Calculated properties

| crystal | symmetry | system | theory | result |
|---|---|---|---|---|
| W15MnB16 | C2 | (001) surface | r2SCAN meta-GGA | WF 4.60 eV |
| Al₃FeMn₂ | P4/mmm | - | r2SCAN meta-GGA | largest local moment 2.83 Bohr magnetons; μ0M 0.44 T; magnitude of the spin polarisation P at the Fermi energy 8 %; energetic preference for ferromagnetism over the lowest-lying alternative ordering -40 meV per magnetic atom |